r2SCAN+rVV10 gives tris(acetylacetonato)ruthenium adsorbed on a full inhibitor layer of butanethiol (bound by BuSH → C4H9S* + ½ H2; 5.7 per nm²) on pristine Ru(0001) (1.57 nm² cell) a shortest distance from the molecule's O to an inhibitor's H of 2.40 Å, a height of the precursor's Ru above the undisturbed layer's top heavy atom of 3.9 Å and a net Bader charge of the adsorbed molecule of -0.16 e.

r2SCAN+rVV10 gives Si(NCO)4 adsorbed on a full inhibitor layer of (dimethylamino)trimethylsilane (bound by SiMe3(NMe2) → SiC5H14N* + ½ H2; 2.0 per nm²) on pristine Mo(110) (1.54 nm² cell) (remark: it binds more strongly between the inhibitors) a shortest distance from the molecule's O to an inhibitor's H of 2.52 Å, a height of the precursor's Si above the undisturbed layer's top heavy atom of 1.5 Å and a net Bader charge of the adsorbed molecule of -0.03 e.

r2SCAN+rVV10 gives Mo(CO)6 adsorbed on a full inhibitor layer of 1-hexyne (bound by BuCCH → C6H9* + ½ H2; 5.6 per nm²), less one molecule per cell, on bare TiN(100) surface (1.78 nm² cell) a shortest distance from the molecule's O to an inhibitor's H of 2.58 Å, a height of the precursor's Mo above the undisturbed layer's top heavy atom of 1.3 Å and a net Bader charge of the adsorbed molecule of -0.03 e.

r2SCAN+rVV10 predicts that Co(CO)3(NO) adsorbed on a full inhibitor layer of aniline (bound by aniline → C6H6N* + ½ H2; 5.4 per nm²) on pristine Cu(111) (1.48 nm² cell) has a shortest distance from the molecule's O to an inhibitor's H of 2.66 Å, a height of the precursor's Co above the undisturbed layer's top heavy atom of 4.0 Å and a net Bader charge of the adsorbed molecule of -0.01 e.

r2SCAN+rVV10 predicts that MoO2Cl2 adsorbed on a full inhibitor layer of aniline (bound by aniline → C6H6N* + H*; 3.6 per nm²) on CoSi2(111) (bare, Si-Co-Si termination) (1.10 nm² cell) has a shortest distance from the molecule's O to an inhibitor's H of 2.45 Å, a height of the precursor's Mo above the undisturbed layer's top heavy atom of 1.2 Å and a net Bader charge of the adsorbed molecule of -0.24 e.

r2SCAN+rVV10 predicts that tricarbonyl(cycloheptatriene)molybdenum adsorbed on a full inhibitor layer of butylphosphonic acid (bound by BuPO3H2 → PC4H10O3* + ½ H2; 5.4 per nm²), less one molecule per cell, on pristine W(110) (1.48 nm² cell) (remark: the reference layer relaxed to a lower form) has a shortest distance from the molecule's O to an inhibitor's H of 2.42 Å, a height of the precursor's Mo above the undisturbed layer's top heavy atom of 1.9 Å and a net Bader charge of the adsorbed molecule of -0.32 e.

r2SCAN+rVV10 gives MoO2Cl2 adsorbed on a full inhibitor layer of butanethiol (bound by BuSH → C4H9S* + H*; 4.4 per nm²) on clean NiSi(010) (Pnma setting, b the shortest axis) (1.13 nm² cell) (remark: the slab has a lower form) a shortest distance from the molecule's O to an inhibitor's H of 2.35 Å and a net Bader charge of the adsorbed molecule of -0.39 e.

r2SCAN+rVV10 gives tricarbonyl(trimethylenemethane)ruthenium adsorbed on a full inhibitor layer of butanethiol (bound by BuSH + OH* → C4H9S* + H2O; 5.8 per nm²) on hydroxylated hexagonal La2O3(0001), with 10.0 OH per nm² (1.20 nm² cell) (remark: the slab has a lower form; the surface has many forms, and lower ones may exist) a shortest distance from the molecule's O to an inhibitor's H of 2.57 Å, a height of the precursor's Ru above the undisturbed layer's top heavy atom of 2.9 Å and a net Bader charge of the adsorbed molecule of -0.01 e.

r2SCAN+rVV10 predicts that Hf(NO3)4 adsorbed on a full inhibitor layer of aniline (bound by aniline + OH* → C6H6N* + H2O; 4.2 per nm²) on amorphous HfO2 with 6.7 OH per nm² (1.19 nm² cell) (remark: one patch of a glass that a learned potential made) has a shortest distance from the molecule's O to an inhibitor's H of 2.51 Å, a height of the precursor's Hf above the undisturbed layer's top heavy atom of 1.4 Å and a net Bader charge of the adsorbed molecule of -0.06 e.